{"compound": "Rb2HgO2", "space_group": "I4/mmm", "method": "r²SCAN", "optical dielectric constant calculated with r2SCAN": 2.95}
{"compound": "monoclinic Cs3AcF6", "space_group": "No. 14", "method": "r²SCAN", "optical dielectric constant calculated with r2SCAN": 2.12}
{"compound": "monoclinic gallium orthoniobate (GaNbO4)", "space_group": "No. 12", "method": "r²SCAN", "optical dielectric constant calculated with r2SCAN": 4.21}
{"compound": "trigonal AlGeSe3", "space_group": "No. 162", "method": "r²SCAN", "optical dielectric constant calculated with r2SCAN": 7.19}
{"compound": "rhombohedral PbGe3Se4", "space_group": "No. 160", "method": "r²SCAN", "optical dielectric constant calculated with r2SCAN": 17.00}
{"compound": "Ba3SiO5", "space_group": "I4/mcm", "method": "r²SCAN", "optical dielectric constant calculated with r2SCAN": 3.55}
{"compound": "Hf2TiO6", "space_group": "P42/mnm", "method": "r²SCAN", "optical dielectric constant calculated with r2SCAN": 5.13}
{"compound": "orthorhombic CsNbB2O6", "space_group": "No. 31", "method": "r²SCAN", "optical dielectric constant calculated with r2SCAN": 3.25}
{"compound": "orthorhombic Rb2AgVS4", "space_group": "No. 70", "method": "r²SCAN", "optical dielectric constant calculated with r2SCAN": 4.28}
{"compound": "cubic Lu2MgS4", "space_group": "No. 227", "method": "r²SCAN", "optical dielectric constant calculated with r2SCAN": 5.03}
{"compound": "YBi2O4Br", "space_group": "P4/mmm", "method": "r²SCAN", "optical dielectric constant calculated with r2SCAN": 5.35}
{"compound": "tetragonal AgHg2AlS4", "space_group": "No. 121", "method": "r²SCAN", "optical dielectric constant calculated with r2SCAN": 6.97}
{"compound": "monoclinic Ba2Y(BO3)2Cl", "space_group": "No. 11", "method": "r²SCAN", "optical dielectric constant calculated with r2SCAN": 3.11}
{"compound": "In3AsO7", "space_group": "P21/m", "method": "r²SCAN", "optical dielectric constant calculated with r2SCAN": 4.41}
{"compound": "monazite-type neodymium orthoarsenate", "method": "r²SCAN", "optical dielectric constant calculated with r2SCAN": 3.57}
{"compound": "monoclinic Sc2Ti2O7", "space_group": "No. 12", "method": "r²SCAN", "optical dielectric constant calculated with r2SCAN": 4.28}
{"compound": "Ca3TeO6", "space_group": "R-3", "method": "r²SCAN", "optical dielectric constant calculated with r2SCAN": 3.22}
{"compound": "Cd5Te4S", "space_group": "Imm2", "method": "r²SCAN", "optical dielectric constant calculated with r2SCAN": 7.22}
{"compound": "monoclinic LaAlGe2O7", "space_group": "No. 14", "method": "r²SCAN", "optical dielectric constant calculated with r2SCAN": 3.45}
{"compound": "Rb6HgS4", "space_group": "P63mc", "method": "r²SCAN", "optical dielectric constant calculated with r2SCAN": 3.63}
{"compound": "orthorhombic ZnSnAsP", "space_group": "No. 24", "method": "r²SCAN", "optical dielectric constant calculated with r2SCAN": 11.94}
{"compound": "orthorhombic strontium zirconium trioxide (SrZrO3)", "space_group": "No. 63", "method": "r²SCAN", "optical dielectric constant calculated with r2SCAN": 4.24}
{"compound": "cubic spinel zinc indate", "method": "r²SCAN", "optical dielectric constant calculated with r2SCAN": 4.20}
{"compound": "cubic Fe2TiSi", "space_group": "No. 225", "method": "r²SCAN", "optical dielectric constant calculated with r2SCAN": 25.49}